Calculated properties

* (111)-oriented orthorhombic InRh<sub>2</sub>Sc<sub>6</sub> surface (Immm, orthorhombic): r2SCAN meta-GGA electron work function 3.69 eV
* Li4PdCrO6 (C2), (131) surface: r2SCAN+rVV10 surface energy 1.08 J m⁻²
* YIrCu (Imma), (110) surface: r2SCAN+rVV10 surface energy 1.91 J m⁻²
* NaCu6In6 (Immm), (001) surface: r2SCAN meta-GGA surface energy 0.77 J m⁻²